[ωB97M-V/SMD//B3LYP-D4 with no outer waters] aqueous species Pb(NH3)2(H2O)2²⁺, distorted seesaw, singlet: Pb-NH3 bond order (Wiberg) = 0.41, Pb–O(water) Wiberg bond order = 0.21